First-principles data

With one-shot HSE06 on r2SCAN+rVV10 orbitals and geometries, we obtain for a free-standing (111) film of 5 cation layers cut from monoclinic (P21/c) ZrO2 (with 1 H2O taken up on each face per 49 Å² cell) (remark: not checked against measurements; sensitive to the arrangement of H; the k-mesh can miss a band edge) an E_vac − E_VBM averaged over both surfaces of 7.75 eV, an EA (average of both surfaces) of 2.28 eV and a calculated E_g (counting any surface states) of 5.47 eV.

With r2SCAN meta-GGA, we obtain for a vacant Hf site (VHf) in monoclinic HfO2 (net spin 0 μB at charge -2 and 1 μB at charge -3, in a metastable form at charge -3) (remark: one charge is never the lowest (negative U); from an extrapolated curve; such values missed their lab check) a reorganization energy in charge state -2, from the optimized geometry of charge state -3 of 1.99 eV and a reorganization energy in charge state -3, from the optimized geometry of charge state -2 of 4.15 eV.

Calculations on an O atom (bonded to 1 In and 2 Ga; 3.05 Å from the defect) at interstitial H (charge -1; as a hydroxyl; nearest metals In at 2.6 Å, In at 2.7 Å, Ga at 2.8 Å, In at 2.8 Å and In at 3.0 Å) in amorphous InGaZnO4 cooled from the melt at 270 K/ps with r2SCAN meta-GGA (remark: such values missed their lab check; a learned potential made the glass; metals trap two of the electrons, and in HSE06 such forms are almost never as stable as charge +1; includes a lasting rearrangement of the glass) yield a nuclear quadrupole coupling constant C_Q of ¹⁷O of 5.14 MHz and an electric-field-gradient (EFG) asymmetry η of 0.49.

With HISS, we obtain for a Si dangling bond (backed by three O) near the interface of SiO2 on Si0.75Ge0.25(001) strained to Si (3.6 Å into the amorphous SiO2 from interface 2, total charge 0, reaction: Si-H + H2O → Si-OH + H2) (remark: one path at one site in one model; an end point may not be fully relaxed; the path dips below its start; not checked against measurements) an E_a (forward) of 1.70 eV.

With RPBE//rev-vdW-DF2, we obtain for Mo(321) slab with adsorbed atomic Al (remark: the same calculation in rev-vdW-DF2 missed its lab check) a formation energy referenced to solid Al of -1.10 eV.

Calculations on an ordered monolayer of the amine C8H19N (R-NH2 → RNH2*, R = octyl) on bare Cu(100) (5.26 molecules per nm², 2 per cell) with rev-vdW-DF2 yield a number of gauche defects in the chains of 0 per cell, a mean count of surface attachment bonds of 1 per molecule and a mean bonding distance between nitrogen in the molecule and copper in the surface of 2.17 angstrom.

With optB88-vdW//rev-vdW-DF2, we obtain for CH3CH(CH3)CH(CH3)CH3 adsorbed on Ru(10-15) (remark: the same calculation in rev-vdW-DF2 missed its lab check) an E_ads (negative if bound) of -0.97 eV and an energy of formation from CH4(g) and H2(g) of 2.21 eV.

Calculations on the removal of one surface atom as SiCl(g) on dimerized Si0.5Ge0.5(100) (2×1) with one Cl at each end of every dimer, after O adsorption at an areal density of 3.3 atoms per nm² (1.23 nm² cell) with HSE06//r2SCAN+rVV10 (remark: not checked against measurements; a rebuilt layer, which a real surface needn't reach; an upper bound; one random arrangement of the alloy) yield an energy required for removal at the least strongly held site found, any ligands being taken from the surface of 5.43 eV.

With HSE06 on r2SCAN+rVV10 geometries, we obtain for polar orthorhombic (Pca21) ZrO2 with Ni on 3.12% of the cation sites and compensating vacancies on 1.56% of the O sites (stress-free, one quasi-random Zr31NiO63 cell, lowest unconstrained path found for polarization reversal in 32 formula units) a calculated E_g (at the transition state) of 4.45 eV.

Calculations on the bond-breaking step that turns adsorbed CH3CCH3 into adsorbed CH3CCH2 plus hydrogen adatom on Co/Si-terminated CoSi(100) with harmonic transition-state theory on rev-vdW-DF2 (remark: this method missed its lab check on barriers) yield a log10 k_fwd (s⁻¹) at 200 °C of 11.3, a log10 k_fwd (s⁻¹) at 300 °C of 11.7, a log10 k_fwd (s⁻¹) at 400 °C of 12.0 and a base-10 logarithm of the per-site reverse rate constant in s⁻¹ at 300 °C and unit coverages of 9.9.

With ωB97X-D3(BJ), we obtain for gaseous W(vinyl)Cl5 (name: pentachloro(vinyl)tungsten) a zero-point energy of 1.320 eV.

Calculations on the gas-phase protolysis Cu(dmap)2 + HCl → Cu(dmap)Cl + Hdmap (Hdmap: 1-dimethylamino-2-propanol, dmap: 1-dimethylamino-2-propoxide) with r2SCAN-D4//ωB97X-D3(BJ) (remark: the same calculation in ωB97M-V missed its lab check on transition metals' reaction enthalpies) yield a ΔH of reaction at 298 K of -6.8 kJ mol⁻¹.